At the HSEsol level, a Zn atom occupying a Cu lattice site (Zn_{Cu}) in Ag3 Co2 Cu1 Sn2 (R-3m) (1 of 4 replaced) shows a DOS within ~0.4 eV of E_F of 0.239 states/eV per atom.

At the DFT-PBEsol level, Br substituting for Te in La2BiTe (R-3m) (1 in 7) shows a DOS within ~0.4 eV of E_F of 0.519 states/eV per atom.

According to rev-vdW-DF2, a neutral H interstitial defect (H_{i}) in Ir3 La2 Si4 Ti1 (P-4m2) (periodic cell with 30 atoms) has a DOS within ~0.4 eV of E_F of 0.621 states/eV per atom.

According to DFT-PBEsol, auricupride (AuCu3) has a DOS within ~0.4 eV of E_F of 0.284 states/eV per atom.

According to r²SCAN-L, Rh substituting for Fe in Sr3ZrFe2O9 (P-3m1) (1 in 6) has a DOS within ~0.4 eV of E_F of 0.188 states/eV per atom, a spin polarization near the Fermi level of -25.97 %, a cell spin magnetic moment of 18.96 μ_B and a highest spin moment of any atom of 3.520 μ_B.

According to DFT-HSE06, a neutral Ga-on-Al antisite in Sr3Ga3Al2 (P21/m) (32-atom cell) has a DOS within ~0.4 eV of E_F of 0.278 states/eV per atom.

According to DFT-HSE06, Br12 C1 Sc7 (R3) (remark: doubtful: the cells may differ in a second way, such as a distortion that only some of them made, so their differences needn't come from the stated change) has a DOS within ~0.4 eV of E_F of 0.300 states/eV per atom.

At the DFT-PBEsol level, Au2 Mg1 Sr1 Zn1 (C2) shows a DOS within ~0.4 eV of E_F of 0.461 states/eV per atom.